Simulation summary

formula	case	method	remark	result
the aqueous cleavage of the Si-O bond of Si(NH2)(OH)2-OSiH3 (a cluster model of silicon oxynitride) by water (helped by H3PO4)	3 further explicit waters, etchant at 1 mol/L, associative path	ωB97M-V/SMD//B3LYP-D4	this method missed its lab check; probably overstates the barrier, as another protonated group would leave first	gas-phase electronic part of the Gibbs energy barrier at 25 °C 185.8 kJ/mol; continuum solvation part of the Gibbs energy barrier at 25 °C -124.0 kJ/mol; zero-point part of the Gibbs energy barrier at 25 °C -5.3 kJ/mol; thermal enthalpy part of the Gibbs energy barrier at 25 °C 0.3 kJ/mol; entropic (-TΔS) part of the Gibbs energy barrier at 25 °C -1.3 kJ/mol
glassy SiO2	reaction Si-O + NH3 → Si-NH2 + H-O of one molecule with one Si-O bond, at one 1.65 Å bond picked for a low transition state and for a low product, with the attacked Si bonded to 4 O, and the leaving O to 2 Si at an angle of 157° to the bond, at the transition state	r2SCAN+rVV10	a learned potential made the glass	Bader charge of the attacked Si 3.23 e; Bader charge of the leaving O -1.56 e; Bader charge of the molecule's N -1.50 e; Bader charge of the transferred H 0.56 e